Computed values

orthorhombic Bi3SiS6 in Cmc21, No. 36 by r²SCAN+rVV10 => Si-site Vzz -1.54 ×10²¹ V/m², EFG asymmetry parameter η at the Si site 0.10
Hf3TaZn2 in P4/mmm by r2SCAN => Ta-site Vzz 17.4 ×10²¹ V/m², EFG asymmetry parameter η at the Ta site 0.00, magnitude of e²qQ/h at the Ta site 1330 MHz, frequency of the uppermost Ta NQR line 285 MHz, Zn-site Vzz -0.19 ×10²¹ V/m², EFG asymmetry parameter η at the Zn site 0.00
hexagonal Nb2Ni3Al intermetallic in P63/mmc, No. 194 by r2SCAN => Nb-site Vzz -0.29 ×10²¹ V/m², EFG asymmetry parameter η at the Nb site 0.00, magnitude of e²qQ/h at the Nb site 2.23 MHz, frequency of the uppermost Nb NQR line 0.372 MHz, Ni-site Vzz 1.23 ×10²¹ V/m², EFG asymmetry parameter η at the Ni site 0.89
rhombohedral CsAg2YBr6 (cesium silver yttrium bromide) in R3, No. 146 by r²SCAN+rVV10 => Cs-site Vzz 6.17 ×10²¹ V/m², EFG asymmetry parameter η at the Cs site 0.00, magnitude of e²qQ/h at the Cs site 0.512 MHz, frequency of the uppermost Cs NQR line 0.110 MHz, Y-site Vzz -0.94 ×10²¹ V/m², EFG asymmetry parameter η at the Y site 0.00
tetragonal ZrCuGeAs in P4/nmm, No. 129 by r2SCAN => As-site Vzz 8.86 ×10²¹ V/m², EFG asymmetry parameter η at the As site 0.00, magnitude of e²qQ/h at the As site 66.6 MHz, frequency of the uppermost As NQR line 33.3 MHz
orthorhombic La4AuZn intermetallic in Pnma, No. 62 by r2SCAN => Zn-site Vzz 2.60 ×10²¹ V/m², EFG asymmetry parameter η at the Zn site 0.60, magnitude of e²qQ/h at the Zn site 7.67 MHz, frequency of the uppermost Zn NQR line 2.17 MHz
hexagonal Y3IrAl3Ge2 (yttrium iridium aluminum germanide) in P-62m, No. 189 by r2SCAN => Y-site Vzz 2.70 ×10²¹ V/m², EFG asymmetry parameter η at the Y site 0.40, Al-site Vzz -3.15 ×10²¹ V/m², EFG asymmetry parameter η at the Al site 0.40, magnitude of e²qQ/h at the Al site 11.2 MHz, frequency of the uppermost Al NQR line 3.25 MHz
orthorhombic LaRhZn intermetallic in Pnma, No. 62 by r2SCAN => La-site Vzz 4.10 ×10²¹ V/m², EFG asymmetry parameter η at the La site 0.67, magnitude of e²qQ/h at the La site 20.4 MHz, frequency of the uppermost La NQR line 4.17 MHz, Rh-site Vzz -9.49 ×10²¹ V/m², EFG asymmetry parameter η at the Rh site 0.71
rhombohedral PbEuBr4 (lead europium bromide) in R-3m, No. 166 by r²SCAN+rVV10 => Eu-site Vzz 4.80 ×10²¹ V/m², EFG asymmetry parameter η at the Eu site 0.00, magnitude of e²qQ/h at the Eu site 105 MHz, frequency of the uppermost Eu NQR line 31.4 MHz
ScMoB3 in Cmcm by r2SCAN => Sc-site Vzz 0.99 ×10²¹ V/m², EFG asymmetry parameter η at the Sc site 0.31, magnitude of e²qQ/h at the Sc site 5.25 MHz, frequency of the uppermost Sc NQR line 1.11 MHz, Mo-site Vzz 8.64 ×10²¹ V/m², EFG asymmetry parameter η at the Mo site 0.72
Ca3Mg2Ga in Cmmm by r2SCAN => Ga-site Vzz 0.87 ×10²¹ V/m², EFG asymmetry parameter η at the Ga site 0.82, magnitude of e²qQ/h at the Ga site 3.58 MHz, frequency of the uppermost Ga NQR line 1.98 MHz
tetragonal TlICl in I4/mmm, No. 139 by r²SCAN+rVV10 => Cl-site Vzz 4.42 ×10²¹ V/m², EFG asymmetry parameter η at the Cl site 0.00, magnitude of e²qQ/h at the Cl site 8.74 MHz, frequency of the uppermost Cl NQR line 4.37 MHz
Cs2CuF5 in P4/mmm by r2SCAN => Cs-site Vzz 9.64 ×10²¹ V/m², EFG asymmetry parameter η at the Cs site 0.83, magnitude of e²qQ/h at the Cs site 0.799 MHz, frequency of the uppermost Cs NQR line 0.159 MHz, Cu-site Vzz 9.27 ×10²¹ V/m², EFG asymmetry parameter η at the Cu site 0.00
tetragonal CoNi2InB (cobalt nickel indium boride) in P4/mmm, No. 123 by r2SCAN => Co-site Vzz -3.54 ×10²¹ V/m², EFG asymmetry parameter η at the Co site 0.00, magnitude of e²qQ/h at the Co site 36.0 MHz, frequency of the uppermost Co NQR line 7.71 MHz, Ni-site Vzz -1.20 ×10²¹ V/m², EFG asymmetry parameter η at the Ni site 0.59
tetragonal Mg2In8Bi intermetallic in P4/mmm, No. 123 by r2SCAN => Mg-site Vzz 0.08 ×10²¹ V/m², EFG asymmetry parameter η at the Mg site 0.00, magnitude of e²qQ/h at the Mg site 0.408 MHz, frequency of the uppermost Mg NQR line 0.122 MHz, Bi-site Vzz 26.6 ×10²¹ V/m², EFG asymmetry parameter η at the Bi site 0.00
monoclinic Hg2In2PaI6 (mercury indium protactinium iodide) in C2/m, No. 12 by r²SCAN+rVV10 => In-site Vzz 4.14 ×10²¹ V/m², EFG asymmetry parameter η at the In site 0.81, magnitude of e²qQ/h at the In site 77.3 MHz, frequency of the uppermost In NQR line 12.2 MHz